Calculations on Pt₂PdRuGe₄ (No. 6) with SCAN yield an electronic density of states near the Fermi level (within about 0.2 eV) of 0.198 states/eV per atom.
With PBE+D3(BJ), we obtain for Mo₂WNbS₈ (No. 156) (biaxially strained by +1% in the (0001) plane) a ΔE vs. the undeformed cell of 2.683 meV per atom and an avg. in-plane stress (+ = tension) of 2.634 GPa.
With PET-OMAD-S (machine-learned potential), we obtain for zinc-blende copper(I) bromide (biaxially strained by +2% in the (001) plane) a ΔE vs. the undeformed cell of 1.396 meV per atom and an avg. in-plane stress (+ = tension) of 0.491 GPa.
Calculations on Ga₃In₂PSb₄ (No. 160) with WC yield a formation energy of -0.07 eV per atom.
Calculations on HfZrSe4 (Pmmn) with GGA-PBEsol yield a calculated E_gap of 0.15 eV.
With TPSS, we obtain for B1 yttrium monoselenide an electronic density of states near the Fermi level (within about 0.2 eV) of 0.502 states/eV per atom and a ⟨v_F⟩ of 8.330 10⁵ m/s.
Calculations on 4H-zinc sulfide (ε_biax = +1.6% in the (0001) plane, all other strains zero) with GGA-PBEsol yield a nearest-neighbor distance averaged over all atoms of 2.340 Å, a shortest Zn–neighbor distance in the first coordination shell of 2.337 Å and a longest Zn bond length in the first coordination shell of 2.348 Å.
Calculations on K4AgAuP2 (C2/m) (C2/m order with 33% unlike pairs) with r²SCAN (remark: doubtful: it includes the strain energy of another functional's geometry) yield a formation energy of -0.52 eV per atom.
Calculations on VFeSb (F-43m) with MS2 yield a formation energy of -0.23 eV per atom.
Calculations on In4Ga2As3Sb3 (C2) with GGA-PBE (remark: doubtful: it includes the strain energy of another functional's geometry) yield a formation energy of -0.19 eV per atom.
With PET-OMat-S (machine-learned potential), we obtain for Ta3Nb4N7 (I4/mmm) (I4/mmm order with 19% unlike pairs) a V/N of 11.0 Å³ per atom.
With DFT-LDA, we obtain for trigonal tellurium a Voigt–Reuss–Hill shear modulus of 25.11 GPa, a modulus of elasticity (Hill average) of 62.26 GPa, an elastic constant C11 of 59.66 GPa, an elastic constant C12 of 15.14 GPa, an elastic constant C13 of 35.78 GPa and an elastic constant C33 of 89.34 GPa. In the lab, it shows a shear modulus of 16 GPa (trigonal), a Young's modulus of 43 GPa (trigonal), a C11 of 32.7 GPa (trigonal, single crystal, constant electric field), a C12 of 9.1 GPa (single crystal), a C13 of 24.9 GPa (trigonal, single crystal, 298 K) and a C33 of 70.8 GPa (single crystal).
With PBE+D3(BJ)+U, we obtain for orthorhombic zinc silicon nitride (No. 33) (biaxially strained by -0.5% in the (001) plane) a ΔE vs. the undeformed cell of 0.798 meV per atom and an avg. in-plane stress (+ = tension) of -2.404 GPa.
Calculations on alpha-quartz silica (No. 154) with non-SCC DFTB (tight binding) yield a relative energy vs. the Pna21 polymorph of -1.75 meV per atom.
Calculations on Cd₃Te₃O₁₀ (No. 4) with GGA-PBE yield a harmonic mean of the directional hole effective masses of 2.810 mₑ.
Calculations on HfTiO4 (P-4m2) (on the lattice of HfZrO4) with GW (G0W0 from LDA) yield a calculated E_gap of 3.48 eV. In experiments on HfTiO4 (orthorhombic, Pbcn), the optical gap is 3.42 eV (film, annealed, indirect allowed transition, XPS Hf:Ti 0.38:0.62, optical absorption).
With GGA-PBEsol, we obtain for In₂Au (No. 164) a crystal density of 10.51 g/cm3, a nearest-neighbor distance averaged over all atoms of 2.818 Å, a cell length a of 3.489 Å, a lattice parameter c of 6.391 Å and an average distance from the In site to its 12 nearest neighbors of 3.242 Å. In experiments on In2Au (Fm-3m), the density is 10.3 g/cm³.
Calculations on ZnCuO₂ (No. 115) (biaxially strained by +3% in the (001) plane) with DFT-LDA yield a cell length a of 3.267 Å, a lattice parameter c of 8.304 Å, a crystal density of 6.029 g/cm3, a nearest-neighbor distance averaged over all atoms of 1.929 Å, a shortest O–neighbor distance in the first coordination shell of 1.903 Å and a longest O bond length in the first coordination shell of 1.959 Å.
Calculations on GeSiC₂ (No. 156) with MACE-MPA-0 (machine-learned potential) yield a lowest optical phonon frequency at Γ (imaginary shown as negative) of 192.8 cm⁻¹.
With GGA-PBE, we obtain for hafnium germanate (No. 59) (remark: doubtful) an electron effective mass m* of 0.36 mₑ.
Calculations on ReMo₃S₄Se₄ (No. 6) (biaxially strained by +2.4% in the (001) plane) with DFT-LDA yield an electronic density of states near the Fermi level (within about 0.4 eV) of 0.288 states/eV per atom.
With GGA-PBE, we obtain for AgCoMn₂Sb₂ (No. 160) (uniaxial [11-20] strain of -1%) an electronic density of states near the Fermi level (within about 0.2 eV) of 0.339 states/eV per atom, a spin polarization near the Fermi level of 70.22 %, a maximum local spin moment of 3.840 μ_B, a ΔE vs. the undeformed cell of 0.417 meV per atom and a uniaxial stress (tension positive) of -0.706 GPa.
With DFT-LDA, we obtain for Pt2Cu3 (I4/mmm) an electronic density of states near the Fermi level (within about 0.2 eV) of 0.641 states/eV per atom.
With GGA-PBEsol, we obtain for Sc4YN5 (I4/mmm) (-1% uniaxial strain along [001]) a ⟨ε_⊥⟩ of 0.203 %.